Task: estimate the r²SCAN+rVV10 result for the Cu3GeS4 (221) surface (space group P-43m).
Answer: surface energy 0.8 J/m²

Task: estimate the r²SCAN result for the Bi2CdYBaLi5Sb2 (01-12) surface (space group P3m1).
Answer: surface energy 0.5 J/m²

Q: What does r²SCAN give for the Ni6La6P16S (11-20) surface (space group R3m) (spin-restricted)?
A: The surface energy is 1.1 J/m².

Q: What does r²SCAN+rVV10 give for the InZnN2 (112) surface (space group I-42d)?
A: The surface energy is 1.4 J/m².

Task: estimate the r²SCAN+rVV10 result for the (210) surface of Cs4GeTe4 (space group P-43n).
Answer: surface energy 0.2 J/m²

Q: What does r²SCAN+rVV10 give for the (20-23) surface of Rh2IrTe3 (space group P63/mmc)?
A: The surface energy is 0.7 J/m².

Task: estimate the r²SCAN+rVV10 result for the SnNaP (10-10) surface (space group P63mc).
Answer: surface energy 0.7 J/m²

Task: estimate the r²SCAN result for the Mo2Cs3N5 (11-20) surface (space group R-3c).
Answer: surface energy 0.8 J/m²